RbV3Mo2O14 (space group Cm, no. 8) | r²SCAN | magnetization M: 0.0 μB per atom
Hf2IrAl3 (space group Ama2) | r²SCAN | magnetization M: 0.0 μB per atom
Ba2TiNb2WO12 (space group P1) | r²SCAN+rVV10 | magnetization M: 0.0 μB per atom
Mg3VS4 (space group P4/mmm) | r²SCAN+rVV10 | magnetization M: 0.0 μB per atom
Fe11Co5 (space group P4/mmm, no. 123) | r²SCAN | magnetization M: 2.4 μB per atom
Al2CTe (space group Pna2_1, no. 33) | r²SCAN | magnetization M: 0.0 μB per atom
CsK2Fe8Te8 (space group Cm, no. 8) | r²SCAN | magnetization M: 0.0 μB per atom
SrPtH4 (space group I4/mcm, no. 140) | r²SCAN+rVV10 | magnetization M: 0.0 μB per atom
CdGa4ON4 (space group R3m, no. 160) | r²SCAN | magnetization M: 0.0 μB per atom
InSnTaO6 (space group P42nm) | r²SCAN | magnetization M: 0.0 μB per atom
Ta2AsTe (space group P-6m2, no. 187) | r²SCAN+rVV10 | magnetization M: 0.0 μB per atom
Li3BC2 (space group C2/m) | vdW-DF-cx | magnetization M: 0.0 μB per atom
In6Se7 (space group R-3m, no. 166) | r²SCAN | magnetization M: 0.0 μB per atom
Cu2ZnTiTe4 (space group P-42m, no. 111) | r²SCAN | magnetization M: 0.0 μB per atom
Na3MgP (space group P4/nmm, no. 129) | r²SCAN | magnetization M: 0.0 μB per atom
Ga3Ir4As3S6 (space group R3, no. 146) | r²SCAN | magnetization M: 0.0 μB per atom
CsTeO3 (space group I4mm, no. 107) | r²SCAN | magnetization M: 0.0 μB per atom
ScZr3Pd8Pt4 (space group I4/mmm, no. 139) | r²SCAN | magnetization M: 0.0 μB per atom
PbAl2O5 (space group Cmcm, no. 63) | HSE06 | magnetization M: 0.0 μB per atom
CuGe2AsTe (space group P2_1/c, no. 14) | r²SCAN+rVV10 | magnetization M: 0.0 μB per atom
Na4SrSb2 (space group R-3m, no. 166) | HSE06+D3 | magnetization M: 0.0 μB per atom
Cu6ZnAl (space group Fm-3m, no. 225) | r²SCAN | magnetization M: 0.0 μB per atom
In5Ge5Si5AsP4 (space group Pmn21) | r²SCAN+rVV10 | magnetization M: 0.0 μB per atom
MgZrSb2O8 (space group Immm, no. 71) | r²SCAN | magnetization M: 0.0 μB per atom